Calculated properties

Al3AsSb2 (P3m1) by GGA-PBEsol (remark: without LO-TO splitting) → ω_max(Γ) 354 cm-1